DFT results

| Crystal | Space group | Case | lab value | Theory | Result |
|---|---|---|---|---|---|
| hcp Rh | P63/mmc | at 4 GPa | Rh (ccp, Fm-3m) at ambient pressure: density = 12.41 g/cm³ (293 K) | r2SCAN | lattice parameter a 2.691 Å; unit-cell parameter c 4.330 Å; calculated density 12.59 g/cm3; mean nearest-neighbour distance 2.665 Å; minimum distance from Rh to its nearest neighbors 2.665 Å; longest Rh–neighbour distance in the first coordination sphere 2.691 Å |
| CdS4Se2Zn5 | P3m1 | - | - | r2SCAN | lattice parameter a 3.924 Å; unit-cell parameter c 19.36 Å; calculated density 4.666 g/cm3; mean nearest-neighbour distance 2.363 Å; minimum distance from Se to its nearest neighbors 2.430 Å; longest Se–neighbour distance in the first coordination sphere 2.635 Å |
| BrCd2ClF4Rb2 | I4mm | - | - | r2SCAN | lattice parameter a 6.006 Å; unit-cell parameter c 13.11 Å; calculated density 4.123 g/cm3; mean nearest-neighbour distance 2.403 Å |
| Pb2ZnZr | P4/mmm | at 1.5 GPa | - | r2SCAN | lattice parameter a 4.666 Å; unit-cell parameter c 4.147 Å; calculated density 10.50 g/cm3; mean nearest-neighbour distance 3.121 Å; average distance from the Pb site to its 12 nearest neighbors 3.181 Å |
| F6NbZn | P312 | - | - | r2SCAN | lattice parameter a 4.958 Å; unit-cell parameter c 4.796 Å; calculated density 4.428 g/cm3; mean nearest-neighbour distance 1.990 Å; minimum distance from Nb to its nearest neighbors 1.985 Å; longest Nb–neighbour distance in the first coordination sphere 1.985 Å |
| HgTl2PbBr4 | C2/m | - | - | r2SCAN | lattice parameter a 13.86 Å; unit-cell parameter b 4.531 Å; unit-cell parameter c 9.458 Å; calculated density 6.829 g/cm3; mean nearest-neighbour distance 3.131 Å; lattice parameter β (conventional cell) 111.5 ° |
| cristobalite-type AlO4P | I-4 | - | AlO4P (berlinite, P3121): density = 2.64 g/cm³ (natural crystal) | HSE06 | lattice parameter a 5.088 Å; unit-cell parameter c 7.406 Å; calculated density 2.113 g/cm3; mean nearest-neighbour distance 1.555 Å; minimum distance from P to its nearest neighbors 1.519 Å; longest P–neighbour distance in the first coordination sphere 1.519 Å |
| NbPt2Ta | C2/m | +2.4% biaxial strain in the (001) plane | - | r2SCAN | lattice parameter a 9.488 Å; unit-cell parameter b 5.711 Å; unit-cell parameter c 6.837 Å; calculated density 16.51 g/cm3; mean nearest-neighbour distance 2.823 Å; minimum distance from Pt to its nearest neighbors 2.818 Å |
| CaPt6B2 | P6/mmm | - | - | r2SCAN | lattice parameter a 5.560 Å; unit-cell parameter c 5.486 Å; calculated density 13.93 g/cm3; mean nearest-neighbour distance 2.238 Å |
| RbK2H2F | I4/mmm | - | - | r2SCAN | lattice parameter a 3.989 Å; unit-cell parameter c 16.88 Å; calculated density 2.284 g/cm3; mean nearest-neighbour distance 2.789 Å; minimum distance from K to its nearest neighbors 2.767 Å; longest K–neighbour distance in the first coordination sphere 2.823 Å |
| AsNb8P7 | Cmm2 | at 3 GPa | - | r2SCAN | lattice parameter a 6.673 Å; unit-cell parameter b 6.694 Å; unit-cell parameter c 11.40 Å; calculated density 6.748 g/cm3; mean nearest-neighbour distance 2.530 Å; minimum distance from P to its nearest neighbors 2.523 Å |
| NiRu2Sc3 | Cmmm | - | - | r2SCAN | lattice parameter a 4.487 Å; unit-cell parameter b 13.38 Å; unit-cell parameter c 3.206 Å; calculated density 6.827 g/cm3; mean nearest-neighbour distance 2.739 Å |
| CdPt2Y2 | C2/m | - | - | r2SCAN | lattice parameter a 7.423 Å; unit-cell parameter b 8.151 Å; unit-cell parameter c 4.544 Å; calculated density 10.40 g/cm3; mean nearest-neighbour distance 2.782 Å; average nearest-neighbor distance around Y (CN = 15) 3.339 Å |
| NaSr2InI2Br4 | P1 | - | - | r2SCAN | lattice parameter a 7.781 Å; unit-cell parameter b 8.083 Å; unit-cell parameter c 8.275 Å; calculated density 3.726 g/cm3; mean nearest-neighbour distance 3.075 Å; minimum distance from Br to its nearest neighbors 2.967 Å |
| orthorhombic LaLuO3 | - | - | - | r2SCAN | lattice parameter a 6.009 Å; unit-cell parameter b 8.372 Å; unit-cell parameter c 5.818 Å; calculated density 8.213 g/cm3; mean nearest-neighbour distance 2.238 Å; minimum distance from O to its nearest neighbors 2.198 Å |
| Al2AsSb | C222 | - | - | r2SCAN | lattice parameter a 5.933 Å; unit-cell parameter b 17.73 Å; unit-cell parameter c 5.927 Å; calculated density 4.005 g/cm3; mean nearest-neighbour distance 2.522 Å |
| beta-CSi | - | - | a = 4.35 Å (fcc), density = 3.2 g/cm³ (3C, 300 K) | r2SCAN | lattice parameter a 4.356 Å; calculated density 3.221 g/cm3; mean nearest-neighbour distance 1.886 Å; minimum distance from C to its nearest neighbors 1.886 Å; longest C–neighbour distance in the first coordination sphere 1.886 Å |
| C2SiTi | R3m | at 4.5 GPa | - | r2SCAN | lattice parameter a 3.159 Å; unit-cell parameter c 15.91 Å; calculated density 3.621 g/cm3; mean nearest-neighbour distance 1.916 Å; minimum distance from Si to its nearest neighbors 1.884 Å; longest Si–neighbour distance in the first coordination sphere 1.912 Å |
| AlIrTiZn | F-43m | - | - | r2SCAN | lattice parameter a 6.118 Å; calculated density 9.644 g/cm3; mean nearest-neighbour distance 2.649 Å |
| Hf3O8Zr | C2/m | - | - | r2SCAN | lattice parameter a 9.691 Å; unit-cell parameter b 6.459 Å; unit-cell parameter c 4.845 Å; calculated density 8.264 g/cm3; mean nearest-neighbour distance 2.089 Å; lattice parameter β (conventional cell) 90.07 ° |
| HgZn4Te5 | R3m | at 1.5 GPa | - | HSE06 | lattice parameter a 4.356 Å; unit-cell parameter c 53.52 Å; calculated density 6.230 g/cm3; mean nearest-neighbour distance 2.650 Å; minimum distance from Zn to its nearest neighbors 2.628 Å; longest Zn–neighbour distance in the first coordination sphere 2.655 Å |
| O6SnSrW | P312 | - | - | r2SCAN | lattice parameter a 5.340 Å; unit-cell parameter c 5.284 Å; calculated density 6.187 g/cm3; mean nearest-neighbour distance 2.013 Å |
| HfZrO4 | Cmmm | at 12 GPa | - | r2SCAN | lattice parameter a 6.711 Å; unit-cell parameter b 6.723 Å; unit-cell parameter c 3.201 Å; calculated density 7.673 g/cm3; mean nearest-neighbour distance 2.048 Å; minimum distance from Hf to its nearest neighbors 2.035 Å |
| Mo2IrNi | Pmmm | - | - | r2SCAN | lattice parameter a 2.707 Å; unit-cell parameter b 3.875 Å; unit-cell parameter c 5.303 Å; calculated density 13.22 g/cm3; mean nearest-neighbour distance 2.616 Å; average nearest-neighbor distance around Mo (CN = 12) 2.700 Å |